compound  space group  system  theory  remark  result  experiment
freestanding nanosheet of polar Pmn2_1-phase HfO₂ with (101) faces and 6 cation layers  -  bare slab, face polarity assigned from the unrelaxed cut, indices in the 3.4 × 5.1 × 3.8 Å basis  r2SCAN+rVV10  not checked against measurements; the film left that phase as it relaxed, and what it became depends on the search  excess energy per surface area (mean of both faces, relative to the crystal) 1.624 J/m²; energy relative to the bulk monoclinic (P21/c) phase 551.4 meV per cation; vacuum level at the polarization's positive face minus that at its negative face 0.00 eV  -
InGaZnO₄ quenched into the amorphous state at 3 K ps⁻¹  -  Ga atom (bonded to 4 O; 3.21 Å from the defect) at interstitial H (charge -1; as H on metal; nearest metals Ga at 1.7 Å, Zn at 1.9 Å, Ga at 2.4 Å, Ga at 2.6 Å and Ga at 3.2 Å)  LAK on r2SCAN geometries  such values missed their lab check; a learned potential made the glass; usually not the lowest form at this charge  quadrupole coupling C_Q of ⁷¹Ga 18.2 MHz  -
the gas-phase dissociation RuI(CO)⁻ → Ru(CO) + I⁻  -  -  ωB97M-V//ωB97X-D3(BJ)  not checked against measurements  dissociation energy at 0 K 2.04 eV  -
Te substituting for S in free-standing monolayer GaS  -  -  rev-vdW-DF2  -  most stable charge with Fermi level in mid gap 0.00 e  -
GaBr + I⁻ channel of DEA to gaseous GaBrI  -  -  B2GP-PLYP-D3(BJ)//ωB97X-D3(BJ)  not checked against measurements  thermochemical threshold energy at 0 K -1.91 eV  -
aqueous cleavage of the Zn-O bond of Zn(OH)(H2O)2-OIn(OH)2(H2O) (a cluster model of an oxide of In, Ga, Zn or Sn, such as IGZO or ITO) by H2O2 (keeping its O-O bond)  -  with 3 extra explicit water molecules and 1 M etchant, route where the new group first attaches to the metal  ωB97M-V/SMD//B3LYP-D4  this method missed its lab check; the metal has fewer neighbors than in many solids, so may react far more easily than its film; the metal may hold too few waters; ωB97M-V's barriers on metals are below measured ones; forms with a further bridge, which can be much lower, were left out  Gibbs energy barrier at 25 °C (largest rise from the reactants or any minimum reached first) 31.9 kJ/mol; log10 of the Eyring rate per bond in s⁻¹ (25 °C, 1 mol/L of etchant) 7.2  -
lanthanum diiodide  I4/mmm, No. 139  geometry optimized at the r²SCAN level  r2SCAN + SOC  without dispersion, so weakly bound layers or chains may lie too far apart  ballistic conductance per area (across the (001) plane) 0.0336 ×10¹⁵ S/m²; ballistic conductance per area (across the (100) plane) 0.214 ×10¹⁵ S/m²; ballistic conductance per area (across the (110) plane) 0.239 ×10¹⁵ S/m²; ballistic conductance per area (across the (101) plane) 0.207 ×10¹⁵ S/m²; ballistic conductance per area (across the (111) plane) 0.234 ×10¹⁵ S/m²  -
CaTiO₃ (perovskite, 8 f.u. cell, 6 La in place of Ca, 6 Al in place of Ti)  -  one quasi-random cell, stress-free, space group Amm2, pseudocubic axes a ≤ b ≤ c  PBEsol on r2SCAN+rVV10 geometries  this method missed its lab check  optical permittivity along a 5.03; optical permittivity along b 4.99; optical permittivity along c 4.99  -
hydroxylated anatase TiO₂(001) surface (4.7 terminal OH/nm²)  -  Ti atom (in Cl2Ti; bonded to 2 Cl, and to 2 O of the surface) of the adsorbed product of the step O-H* + O-TiCl3* → (O)2TiCl2* + HCl (earlier: TiCl4 binds at O-H and loses Cl as HCl), coverage 0.78 × 10¹⁴ cm⁻²  HSE06 ΔSCF on r2SCAN+rVV10 geometries  its lab check passed, but had no case like this; the real surface's full reconstruction is left out; its calibration, in a metal, may not carry over; the product may have lower forms; less sure for a transition metal in a compound  core-level Ti 2p3/2 binding energy (from the vacuum level of the adsorbate-free surface, calibrated to one measured line) 463.27 eV  -
clean platinum (111) versus OH-terminated amorphous SiO₂ (4.1 OH/nm²)  -  initial uptake of RuO4 with no inhibitor, p_precursor = 10 Pa  transition-state theory on optB88-vdW//r2SCAN+rVV10 (no better than guessing on published processes)  r2SCAN+rVV10 missed its lab check on sticking probabilities; first steps on ideal surfaces, not a film's selectivity; one patch of a glass that a learned potential made; the limits are for a further step that takes 1 s or no time; the slab has a lower form; this approach missed its lab check on selectivity; uptake on Pt(111) may be too high  lower limit of log10 of the uptake rate on Pt(111) over that on SiO2 (150 °C) 10.1; lower limit of log10 of the uptake rate on Pt(111) over that on SiO2 (250 °C) 9.0; lower limit of log10 of the uptake rate on Pt(111) over that on SiO2 (350 °C) 4.0; upper limit of log10 of the uptake rate on Pt(111) over that on SiO2 (150 °C) 22.2; upper limit of log10 of the uptake rate on Pt(111) over that on SiO2 (250 °C) 21.1; upper limit of log10 of the uptake rate on Pt(111) over that on SiO2 (350 °C) 20.3  -
amorphous indium zinc oxide with an atomic In:Zn ratio of 2:1  -  O atom (neighbours Zn at 1.92 Å (which has 4 O), In at 2.07 Å (5 O), In at 2.10 Å (6 O), In at 2.42 Å (6 O); 1.86 Å from the defect) at an O vacancy (charge +2; the missing O was bonded to 3 In and 1 Zn; nearest metals Zn at 1.9 Å, In at 2.3 Å, In at 2.6 Å, In at 2.7 Å and In at 3.2 Å)  LAK ΔSCF on r2SCAN geometries  not checked against measurements; a learned potential made the glass; without the cell's charged background, about 0.2 eV higher per unit of positive charge  core-level O 1s binding-energy shift (relative to its element's mean in the defect-free film) 0.79 eV  -
bare (111)-oriented copper surface  -  C atom (bonded to 2 H, C and S) of intact adsorbed EtSH, coverage 1.14 × 10¹⁴ cm⁻²  r2SCAN+rVV10  -  bond length C-H 1.09 Å; bond length C-C 1.51 Å; bond length C-S 1.84 Å; height above the adsorbate-free surface's top heavy atom 3.2 Å  -
beta-Si3N4  P63/m  C on N's site next to interstitial O, charge +2, C1 symmetry, local vibrational mode: the 2nd highest of 2, in a phonon gap  HSE06 at r2SCAN's lattice  its lab check passed, but had no case like this; may lie within the host's longitudinal optical band  harmonic wavenumber 778 cm-1  -
Mo(110)-(2×1) with 0.5 ML of O in threefold hollow sites  -  Si atom (bonded to 3 C and Cl) of intact adsorbed SiMe3Cl, coverage 0.89 × 10¹⁴ cm⁻²  r2SCAN ΔSCF on r2SCAN+rVV10 geometries  not checked against measurements; at best metastable, as a reacted form is lower  core-level Si 2p3/2 binding-energy shift (relative to Si bonded to 3 C and Cl in gaseous SiMe3Cl, after adding the adsorbate-free surface's work function) -0.40 eV; initial-state part of the Si 2p3/2 shift (relative to Si bonded to 3 C and Cl in gaseous SiMe3Cl, after adding the adsorbate-free surface's work function) 1.31 eV; final-state (screening) part of the Si 2p3/2 shift (relative to Si bonded to 3 C and Cl in gaseous SiMe3Cl, after adding the adsorbate-free surface's work function) -1.71 eV  -
OH-covered wurtzite CoO(0001) (5.7 bridging OH/nm²) as a model for the native oxide on Co  -  reaction MoCl5 → MoCl5* (between the inhibitors) at a full inhibitor layer of aniline (bound by aniline + OH* → C6H6N* + H2O; 3.6 per nm²), in-plane cell area 1.40 nm², pressure of the gas 10 Pa  transition-state theory on HSE06-D3(BJ)//r2SCAN+rVV10  not checked against measurements; from a constrained structure, not a true saddle; its electronic state is in doubt; the adsorbed precursor is ionized, so this holds only at about one per cell; the top may be a constrained point on the way into the layer; with estimated vibrations  log10 of the rate constant of the reaction from the adsorbed state in s⁻¹ (400 °C) 6.6  -
gas-phase dissociative ionization e⁻ + VO(OMe)2 → V(OMe)2⁺ + O + 2 e⁻  -  -  r2SCAN-D4//ωB97X-D3(BJ)  not checked against measurements  thermochemical threshold energy at 0 K 13.58 eV  -
Σ11 (332)[1-10] symmetric tilt grain boundary in bcc W  -  -  LAK + Landauer transport  the same calculation in r2SCAN missed its lab check  specific resistance 2.24 fΩ m²; mean electron reflection probability 62.1 %; Landauer conductance per area 0.2772 ×10¹⁵ S/m²  -
CH2NH adsorbed on Al/Ir-terminated IrAl(110)  -  -  rev-vdW-DF2  -  zero-point energy change on adsorption 0.09 eV; net Bader charge on the adsorbate -0.76 e; work function change on adsorption (one adsorbate per 1.02 nm²) -0.46 eV; highest harmonic wavenumber of the adsorbate 3334 cm-1  -
gas-phase reaction Mo(NEtMe)6 → Mo(NEtMe)5 + NEtMe  -  -  a collision-limit estimate on ωB97M-V//PBE0-D3(BJ)  not checked against measurements; the functionals disagree widely; at the collision or kT/h limit  log10 of an upper bound on the high-pressure rate constant in s⁻¹ (400 °C) 13.1  -
B on S's site in free-standing monolayer 1T-HfS2  -  -  dielectric-dependent range-separated hybrid r2SCAN  a further charge may be stable  most stable charge with Fermi level in mid gap 1 e; highest stable charge 2 e; lowest stable charge -2 e  -
Ru atom dissolved interstitially in amorphous HfO₂  -  charge +1 e, most stable site in each amorphous cell, cell-averaged  r2SCAN meta-GGA  a learned potential made the glass  Bader charge of Ru 0.68 e; net spin moment 1 μB  -
hydroxylated (101) face of α-cristobalite SiO₂ with 4.9 OH nm⁻² present as single silanols  -  band of the skeletal bend at N bonded to two C and Hf (mixed with the Hf-N stretch of N bonded to two C and Hf; the higher in wavenumber of 2 such; one mode per cell) at the reacting site after the step O-H* + Hf(NEtMe)4 → O-Hf(NEtMe)3* + HNEtMe, cell area 1.6 nm²  r2SCAN+rVV10  the product may have lower forms  share of the named motion in the band 34 %  -
gaseous GaHEt  -  name: ethylhydridogallium  ωB97M-V//ωB97X-D3(BJ)  -  Ga 4p share of the extra electron's orbital in the relaxed anion 46 %; Ga 4s share of the extra electron's orbital in the relaxed anion 26 %; C 2p share of the extra electron's orbital in the relaxed anion 11 %; H 1s share of the extra electron's orbital in the relaxed anion 10 %; share of the extra electron's orbital in the relaxed anion that lies outside the free atoms' occupied shells 4 %; root-mean-square radius of the extra electron's orbital in the relaxed anion 2.1 Å  -
β-Ga₂O₃ twin boundary with twin plane (4̄01)  -  -  DFT (PBEsol)  from thin grains and few k-points, so it can be tenths of an eV off; the two grains' band edges are offset, which narrows the gap  highest occupied level relative to the bulk valence band maximum 0.25 eV; lowest empty level relative to the bulk conduction band minimum -0.06 eV  -
Se + Mo system (two neutral atoms in free space)  -  lowest-lying state found, unrestricted orbitals  scalar-relativistic CCSD(T)  unlike r2SCAN's  net number of unpaired spins (1.4 Å apart) 2; net number of unpaired spins (1.5 Å apart) 2; net number of unpaired spins (1.6 Å apart) 2; net number of unpaired spins (1.8 Å apart) 2  -
bare α-Al2O3(0001)  -  S atom (bonded to 2 H, and to Al of the surface; donating an H bond to O) of intact adsorbed H2S, coverage 0.73 per nm²  PBEsol ΔSCF on r2SCAN+rVV10 geometries  its lab check passed, but had no case like this; at best metastable, as a reacted form is lower  core-level S 2p3/2 binding energy (from the vacuum level of the adsorbate-free surface, calibrated to one measured line) 169.91 eV  -
bare (111)-oriented iridium surface  -  C atom (bonded to 3 H and C; C-C 1.53 Å) of intact adsorbed Ru(EtCp)2, coverage 0.98 × 10¹⁴ cm⁻²  r2SCAN on r2SCAN+rVV10 geometries  partly dissociated, with a bond stretched by over 18%; at best metastable, as a reacted form is lower; the hole is probably overscreened in this small cell; a charge-transfer final state, so the main line may lie higher  Bader charge of C (with the core hole, counting its charge) -1.13 e; adsorbate's gain of Bader electrons with the core hole (which overstates the charge transfer) 0.53  -
amorphous indium zinc oxide with an atomic In:Zn ratio of 1:2  -  O atom (bonded to 3 In and 1 Zn; 3.12 Å from the defect) at an O vacancy holding one H (charge +1; as H on metal; the missing O was bonded to 2 In and 2 Zn; nearest metals Zn at 1.9 Å, In at 2.1 Å, In at 2.3 Å, Zn at 2.9 Å and Zn at 3.5 Å)  r2SCAN meta-GGA  not checked against measurements; a learned potential made the glass; without the cell's charged background, about 0.2 eV higher per unit of positive charge; with the core hole its sign may differ  initial-state O 1s binding-energy shift (relative to its element's mean in the defect-free film) 0.17 eV; initial-state O 1s binding-energy shift (relative to the same atom without the defect) 0.22 eV  -
gaseous WCl3⁺  -  triplet, cation of: tungsten trichloride  ωB97X-D3(BJ)  a ground state's spin is unsure  shortest W-Cl distance (center to ligand) 2.167 Å; longest W-Cl distance (center to ligand) 2.187 Å; smallest Cl-W-Cl angle 114 degrees; largest Cl-W-Cl angle 131 degrees  -
gaseous H2CS⁻  -  doublet, anion of: thioformaldehyde  ωB97X-D3(BJ)  -  Hirshfeld charge on the C atom -0.35 e; Hirshfeld charge on the S atom -0.61 e; Hirshfeld charge on each H atom -0.02 e; Hirshfeld spin population on the C atom 0.53; Hirshfeld spin population on the S atom 0.39; Hirshfeld spin population on each H atom 0.04  -
rock-salt lanthanum monotelluride  Fm3̄m, No. 225  -  RPBE  without dispersion, so weakly bound layers or chains may lie too far apart  lattice constant a 6.548 Å  a = 6.429 Å (NaCl type)
gaseous TiCpH3  -  name: (cyclopentadienyl)trihydridotitanium  B2GP-PLYP-D3(BJ)//ωB97X-D3(BJ)  not checked against measurements  vertical ionization energy 9.82 eV; adiabatic ionization energy (the cation is rearranged) 6.78 eV; vertical electron affinity 0.53 eV; adiabatic electron affinity 0.99 eV; anion vertical detachment energy 1.23 eV  -